| compound | symmetry | system | theory | remark | substitutional energy [eV] |
|---|---|---|---|---|---|
| Sc2Se3 | C2/c, no. 15 | Pb_Sc center (site 1 of 2), sublattice concentration 1/12 | SevenNet-l3i5 (machine-learned potential) | - | 3.72 |
| CaMg2Pd9 | P4/mmm, no. 123 | Pb_Mg center, sublattice concentration 1/4 | PBEsol | - | 0.72 |
| ordered Hg0.5Zn0.5Te | P3m1, no. 156 | Sb_Te center (next to 4 Hg), sublattice concentration 1/16 | PBEsol | - | 0.69 |
| AuBe5-type GdCu5 | - | Mn_Cu center (6-fold site), sublattice concentration 1/20 | PET-OMat-S (machine-learned potential) | - | 0.73 |
| K2NiF4-type Ca2SiO4 | - | Pd_Ca center, sublattice concentration 1/10 | PET-OMat-S (machine-learned potential) | - | 7.31 |
| TiRuNiAl | F-43m, no. 216 | Mn_Ni center, sublattice concentration 1/8 | SevenNet-l3i5 (machine-learned potential) | - | -0.34 |
| BaHgSnS4 | Ama2, no. 40 | Pb_Ba center, sublattice concentration 1/4 | rev-vdW-DF2 | doubtful: it includes the strain energy of another functional's geometry | 3.94 |
| MgTaNi2 | P4/mmm | Nb substituting for Ta, 1 in 8 | PET-MAD-S 1.6 (machine-learned potential) | - | 0.19 |
| NbAs2 | C2/m, no. 12 | Ni_As center (8-fold site), sublattice concentration 1/24 | HSE06 | - | 2.55 |
| Nb4Pt5Sn5 | P1, no. 1 | Al_Pt center (7-fold site), sublattice concentration 1/10 | r²SCAN | - | 3.66 |
| RbGeBr2I | P21/m, no. 11 | Te_I center, sublattice concentration 1/6 | LDA | doubtful: it includes the strain energy of another functional's geometry | 2.00 |
| CoIrSi4 | P4/mmm, no. 123 | Au_Ir center, sublattice concentration 1/4 | PBEsol | - | 1.64 |
| K3NaCu2P2 | Pm, no. 6 | Cs_K center (site 2 of 3), sublattice concentration 1/12 | HSE06 | doubtful: it includes the strain energy of another functional's geometry | 0.46 |
| CaAgGe2 | Pnma, no. 62 | Y_Ca center, sublattice concentration 1/8 | rev-vdW-DF2 | doubtful: it includes the strain energy of another functional's geometry | -0.30 |
| ordered MoS1.5Te0.5 | P-3m1, no. 164 | Se_Te center, sublattice concentration 1/6 | r²SCAN+D3(BJ) | - | -1.03 |
| V3Al | Pm-3n, no. 223 | Nb_Al center, sublattice concentration 1/8 | r²SCAN | - | 0.59 |
| L12 TaCo3 | Pm-3m | Mo substituting for Ta, 1 in 8 | HSE06 | doubtful: it includes the strain energy of another functional's geometry | 1.65 |
| ordered W0.2Mo0.8Ge2 | Fmmm, no. 69 | As_Ge center (next to 5 Ge, 2 Mo and 3 W), sublattice concentration 1/30 | MACE-MPA-0 (machine-learned potential) | - | 0.37 |
| Cu17In2 | R-3m, no. 166 | Pd_Cu center (14-fold site), sublattice concentration 1/34 | SevenNet-0 (machine-learned potential) | - | -0.55 |
| Ga5AlAs5Sb | Cm, no. 8 | Bi_Sb center, sublattice concentration 1/4 | r²SCAN+SOC | doubtful: it includes the strain energy of another functional's geometry | 0.72 |
| Pd5In | R32, no. 155 | Ag_Pd center (next to 2 In and 10 Pd), sublattice concentration 1/20 | r²SCAN+rVV10 | - | 0.09 |
| Ag2HgSnS2Se2 | C2, no. 5 | Br_S center, sublattice concentration 1/8 | HSE06 | doubtful: it includes the strain energy of another functional's geometry | 0.45 |
| alpha-PbO2-type SnO2 | Pbcn, no. 60 | Cu_Sn center, sublattice concentration 1/16 | LDA | doubtful: it includes the strain energy of another functional's geometry | 6.44 |
| Rh3Zn | R-3m | In substituting for Zn (site 2 of 2), 1 in 9 | PBEsol | - | 0.07 |
| In2Ga5P7 | Cm, no. 8 | Sn_In center (site 2 of 2), sublattice concentration 1/4 | r²SCAN | - | 1.65 |
| plumboselite (Pb3SeO5) | Cmc21 | Te substituting for Se, 1 in 4 | MACE-MPA-0 (machine-learned potential) | doubtful: it includes the strain energy of another functional's geometry | -0.49 |
| LiZrPdAl | F-43m, no. 216 | Y_Zr center, sublattice concentration 1/8 | WC | doubtful: it includes the strain energy of another functional's geometry | 0.39 |
| Ga3AlP4 | I212121 | Pb substituting for Al, 1 in 4 | r²SCAN | - | 2.87 |
| InGa2B2P5 | R3m, no. 160 | As_P center (site 5 of 5), sublattice concentration 1/15 | r²SCAN+SOC | doubtful: it includes the strain energy of another functional's geometry | 0.60 |
| MgAg2SnTe4 | I-4, no. 82 | Si_Sn center, sublattice concentration 1/5 | SCAN+rVV10 | doubtful: it includes the strain energy of another functional's geometry | 0.28 |
| Y5Ge3 | P63/mcm, no. 193 | Cd_Ge center, sublattice concentration 1/12 | PBEsol | - | 2.13 |
| Al3B5P5As3 | P3m1, no. 156 | Ti_Al center (site 2 of 3), sublattice concentration 1/9 | r²SCAN | - | 0.77 |